{"formula": "Ni5CuGa4", "sg": "P4/mmm", "xc": "r2SCAN", "average QTAIM atomic volume of Ni [Å3]": 11.8, "average QTAIM atomic volume of Cu [Å3]": 11.1, "average QTAIM atomic volume of Ga [Å3]": 11.7}